First-principles data

Within r2SCAN, SrYbO2 in R-3m, no. 166 is found to have a crystal density of 7.98 g/cm³, a decomposition energy (negative if stable) of 24 meV/atom and a cohesive energy of 5.43 eV/atom.
Within r2SCAN, CaP2N4 in P2_1, no. 4 is found to have a crystal density of 3.27 g/cm³, a decomposition energy (negative if stable) of -164 meV/atom and a cohesive energy of 5.04 eV/atom.
Sr5Ni2O4Cl6 in I4/mmm, no. 139 was studied in r2SCAN, where its crystal density equals 3.80 g/cm³, its decomposition energy (negative if stable) equals 71 meV/atom and its cohesive energy equals 4.65 eV/atom.
ZrWZn in Imma was studied in PBE, where its crystal density equals 10.64 g/cm³, its decomposition energy (negative if stable) equals 165 meV/atom, its cohesive energy equals 5.29 eV/atom and its N(E_F) equals 0.87 per eV per atom.